Computed values

r2SCAN meta-GGA predicts that Al in place of Co at the CoAl(110) / 3C-SiC(111) (Si-terminated) coincidence interface (most stable site, antisite density one per 0.90 nm², cells matched 8:11 at the surfaces, in-plane twist 12.4°, SiC strains 3.1% and -3.3%) (remark: an idealized interface, with no sites tried inside the SiC; the host has moments that may be an artifact; may not be fully relaxed; the interface was relaxed in a higher electronic state) has a nearest-neighbor Al-Al separation around the Al antisite of 2.54 Å, a nearest-neighbour Al-Co distance of the antisite atom of 2.56 Å, a nearest-neighbour Al-Si distance of the antisite atom of 2.58 Å, a nearest-neighbour Al-C distance of the antisite atom of 2.63 Å, a Bader atomic charge, Al antisite atom of 1.18 e and a Voronoi volume of the Al antisite of 13.5 Å^3.